First-principles data

| Formula | Space group | Functional | Remark | Enthalpy of mixing ΔH<sub>mix</sub> from the P-62m end members YAgAl and YCuAl [meV per atom] |
|---|---|---|---|---|
| Y3CuAg2Al3 | P-62m | vdW-DF3-opt1 | doubtful: it includes the strain energy of another functional's geometry | -13.59 |